Calculated properties

We ran LAK ΔSCF on r²SCAN geometries on a Zn atom (neighbours O at 1.96, 2.00, 2.06 and 2.22 Å; H at 1.74 Å; nearest metal In at 2.86 Å; 1.74 Å from the defect) at an O vacancy with one H 2.4 Å away (charge -1; as H on metal; the missing O was bonded to 2 Ga and 1 Zn; the metals nearest to the vacant site are Zn at 1.4 Å, Ga at 1.4 Å, Ga at 2.0 Å, Zn at 3.4 Å and Zn at 3.7 Å) in InGaZnO4 quenched into the amorphous state at 3 K ps⁻¹ (remark: not checked against measurements; a learned potential made the glass; it may ionize in a larger cell; metals trap two of the electrons, and in HSE06 such forms are almost never as stable as charge +1; without the cell's charged background, about 0.2 eV higher per unit of positive charge) and found that its core-level Zn 2p binding-energy shift (relative to its element's mean in the defect-free film) is -0.43 eV. When Na substituting for Zn complexed with a S vacancy defect in zinc-blende SZn (charge -1, atom: Zn with 3 S at 2.36 to 2.45 Å, 2 Zn at 3.00 Å and 1 Na at 3.15 Å, 1.9 Å from the defect) is calculated with PBEsol ΔSCF on r²SCAN geometries (remark: such values missed their lab check, which had only other elements), the core-level Zn 2p binding-energy shift (relative to the perfect crystal) is -0.27 eV.